Compound & Symmetry & Functional & Smallest first-neighbour distance of selenium [Å] & Largest Se–ligand distance in the first coordination shell [Å] \\
\hline
ruthenium diselenide & #12 & r2SCAN+D3(BJ) & 2.359 & 2.566 \\
Pb$_6$SSe$_5$ & #12 & hybrid DFT (HSE06) & 3.062 & 3.127 \\
TeSe$_2$ & #12 & r2SCAN+D3(BJ) & 2.399 & 2.399 \\